r2SCAN-D4//rev-vdW-DF2 run on solid Lu(C2H12B2N)3(thf) (C2H12B2N has SMILES [BH3-][N+]([BH3-])(C)C), molecular crystal, space group P21/c, Z = 4 in the primitive cell (remark: the same calculation in rev-vdW-DF2 missed its lab check on differences between like compounds) finished: energy of sublimation in the static-lattice approximation = 132.0 kJ/mol, sublimation enthalpy at 298 K from the static energy with a −2RT correction = 127.0 kJ/mol, DFT-D4 dispersion term in the electronic sublimation energy = 83.7 kJ/mol
rev-vdW-DF2 run on the sublimation 1/3 Al3(C4H9O)3Cl6(s) → AlC4Cl2H9O(g) (C4H9O has SMILES CCCC[O-]), molecular crystal, space group P-1, 4 formula units per primitive cell, an ordered model of a disordered crystal (remark: this method missed its lab check on differences between like compounds; this functional's sublimation energies depend on the pseudopotentials) finished: energy of sublimation in the static-lattice approximation = 214.8 kJ/mol, sublimation enthalpy at 298 K from the static energy with a −2RT correction = 209.9 kJ/mol
PBE0-D4//rev-vdW-DF2 run on vaporization of solid ZnCl2 according to 2 ZnCl2(s) → Zn2Cl4(g), framework structure, space group I-42d, 2 formula units per primitive cell (remark: the same calculation in rev-vdW-DF2 missed its lab check on differences between like compounds) finished: energy of sublimation in the static-lattice approximation = 207.5 kJ/mol, enthalpy of sublimation at 298 K = 202.6 kJ/mol
PBE0-D4//rev-vdW-DF2 run on the sublimation 1/2 In2(CH2SiMe3)4(OSiMe3)2(s) → InC11H31OSi3(g) (CH2SiMe3 has SMILES C[Si](C)(C)[CH2-]), molecular crystal, space group P-1, 2 formula units per primitive cell (remark: the same calculation in rev-vdW-DF2 missed its lab check on differences between like compounds) finished: energy of sublimation in the static-lattice approximation = 173.2 kJ/mol, sublimation enthalpy at 298 K from the static energy with a −2RT correction = 168.2 kJ/mol
r2SCAN-D4//rev-vdW-DF2 run on solid Zr(C6H7N2)2(NMe2)2 (C6H7N2 has SMILES CN=c1cccc[n-]1), molecular crystal, space group Fdd2, 2 formula units per primitive cell, hypothetical packing copied from the Ti analogue (remark: the same calculation in rev-vdW-DF2 missed its lab check on differences between like compounds) finished: energy of sublimation in the static-lattice approximation = 119.8 kJ/mol, sublimation enthalpy at 298 K from the static energy with a −2RT correction = 114.8 kJ/mol, DFT-D4 dispersion term in the electronic sublimation energy = 81.7 kJ/mol
PBE0-D4//rev-vdW-DF2 run on solid W(C20H30Si)H2 (C20H30Si has SMILES Cc1c(C)c(C)[c-]([Si](C)(C)[c-]2c(C)c(C)c(C)c2C)c1C), molecular crystal, space group P-1, Z = 4 in the primitive cell (remark: the same calculation in rev-vdW-DF2 missed its lab check on differences between like compounds) finished: energy of sublimation in the static-lattice approximation = 116.4 kJ/mol, sublimation enthalpy at 298 K from the static energy with a −2RT correction = 111.4 kJ/mol, DFT-D4 dispersion term in the electronic sublimation energy = 130.1 kJ/mol
r2SCAN+rVV10//rev-vdW-DF2 run on vaporization of solid Nb2I10 to Nb2I10(g), molecular crystal, space group P-1, Z = 1 in the primitive cell (remark: the same calculation in rev-vdW-DF2 missed its lab check on differences between like compounds) finished: energy of sublimation in the static-lattice approximation = 199.9 kJ/mol, enthalpy of sublimation at 298 K = 195.0 kJ/mol
r2SCAN-D4//rev-vdW-DF2 run on solid Sc(C8H16B)(C5HMe4)2 (C8H16B has SMILES [BH2-]1C2CCCC1CCC2, C5HMe4 has SMILES Cc1c(C)c(C)[cH-]c1C), molecular crystal in P-1 with Z = 4 in the primitive cell, ordered approximant of a disordered structure (remark: the same calculation in rev-vdW-DF2 missed its lab check on differences between like compounds) finished: energy of sublimation in the static-lattice approximation = 126.9 kJ/mol, sublimation enthalpy at 298 K from the static energy with a −2RT correction = 121.9 kJ/mol, DFT-D4 dispersion term in the electronic sublimation energy = 91.0 kJ/mol